Simulation summary

Formula & System & Functional & Remark & Thermodynamically stable charge state for all Fermi levels in the gap of amorphous InGaZnO$_4$ [e] \\
\hline
an O vacancy near the interface of amorphous SiO2 on amorphous InGaZnO4 & 6.3 Å into the amorphous InGaZnO4 from interface 2, at a site bonded to 2 In + 2 Zn & HISS & one site in one model; shallow levels aren't counted; a lower structure may be missing & 2 \\
V_O–H complex near the a-Al$_2$O$_3$/a-InGaZnO$_4$ interface & z = 5.1 Å into amorphous Al$_2$O$_3$, with z = 0 at interface 2 & TASK & one site in one model; shallow levels aren't counted; the passivant doesn't stay bonded at the defect; includes a wider rearrangement of the stack; its depth differs with its charge & 3 \\